We ran HSE06 on Zn₂Mg₂SeTe₃ in R3m (+2% uniaxial strain parallel to [112̄0]) and found that its cell volume per atom is 29.8 Å3/atom.
We ran r2SCAN on V₂MoO₈ in Cmm2 and found that its lowest zone-center optical phonon frequency (negative if imaginary) is -134.3 cm⁻¹, its average high-frequency dielectric constant is 5.645 and its long-wavelength refractive index n∞ averaged over polarisation directions is 2.376.